Task: estimate the rev-vdW-DF2 result for orthorhombic Ba1 Y1 (Pmmn).
Answer: density of states within about 0.2 eV of the Fermi energy 1.569 states/eV per atom and mean magnitude of the group velocity on the Fermi surface 2.229 10⁵ m/s

Task: estimate the GGA-PBEsol result for orthorhombic Al4 Cu1 La2 Pd1 (Amm2).
Answer: formation energy per atom -0.58 eV/atom

Q: What does SevenNet-l3i5 (machine-learned potential) give for Ca4SeTe3 (Cmmm) (+1.5% uniaxial strain along [010])?
A: The strain energy is 1.391 meV per atom and the σ$_{uniaxial}$ (tensile > 0) is 0.929 GPa.

Q: What does GGA-PBEsol give for tetragonal La2 Mg1 N1 Zn1 (P4/mmm) (at 1.5 gigapascals) (remark: without LO-TO splitting)?
A: The highest phonon wavenumber at q = 0 (without LO–TO splitting) is 560 cm^-1.

Task: estimate the optPBE-vdW result for monoclinic Au1 Ba1 Na1 Se1 Te1 (P2) (remark: doubtful).
Answer: conduction-band effective mass 1.14 m_e

Task: estimate the DFT-LDA result for rhombohedral Al2 As5 In5 Sb2 (R3m).
Answer: volume per atom 27.8 Å³ per atom

Q: What does r²SCAN+rVV10 give for trigonal Ge2 Pb1 Sn1 Te6 (P312) ((0001) plane strained biaxially by +0.5%)?
A: The frequency of the lowest Γ-point optical mode (negative values denote imaginary frequencies) is 25.37 cm^-1.

Task: estimate the r2SCAN meta-GGA result for ferroelectric LiNbO$_3$ (R3c) (+2.4% [0001] uniaxial strain, lateral dimensions fixed).
Answer: theoretical E$_{gap}$ 3.99 eV
In the lab, unstrained LiNbO3 (R3c) shows an optical gap of 3.7 eV (single crystal).

Task: estimate the GGA-PBEsol result for triclinic Ag1 Cu1 Ge1 Hg1 S3 Te1 (P1).
Answer: volume per atom 22.8 Å³ per atom

Task: estimate the HISS result for CsCl-type RhIn (Pm-3m) (+0.8% biaxial strain in the (110) plane) (remark: without LO-TO splitting).
Answer: highest phonon wavenumber at q = 0 (without LO–TO splitting) 184 cm^-1

Q: What does MACE-MPA-0 (machine-learned potential) give for orthorhombic Ga1 Ta1 (Cmcm)?
A: The formation energy per atom is -0.20 eV/atom.

Q: What does GGA-PBEsol give for trigonal ordered K$_{0.75}$Rb$_{0.25}$TlS (P3m1)?
A: The formation energy per atom is -0.71 eV/atom.